CH3NH2* → CH3* + NH2* on Ru/Si-terminated RuSi(110) with the CsCl structure
functional: harmonic transition-state theory on optB88-vdW//rev-vdW-DF2
remark: the same calculation in rev-vdW-DF2 missed its lab check on barriers
decadic logarithm of the forward rate coefficient in s⁻¹ at 200 °C: -10.2
decadic logarithm of the forward rate coefficient in s⁻¹ at 300 °C: -6.2
decadic logarithm of the forward rate coefficient in s⁻¹ at 400 °C: -3.3
log10 of the site-normalized backward rate constant in s⁻¹ at unit coverages, 300 °C: -4.1
log10 of the reactive sticking probability at 300 °C: -13.5

gaseous CuO, name: copper monoxide
functional: binary-encounter-Bethe (BEB) theory on Hartree-Fock orbitals with an ωB97M-V threshold
remark: not checked against measurements; Hartree-Fock's electronic state may differ from DFT's
70 eV total electron ionisation (EI) cross-section: 4.44 Å²
100 eV total electron ionisation (EI) cross-section: 4.72 Å²
200 eV total electron ionisation (EI) cross-section: 4.49 Å²
500 eV total electron ionisation (EI) cross-section: 3.21 Å²
1000 eV total electron ionisation (EI) cross-section: 2.14 Å²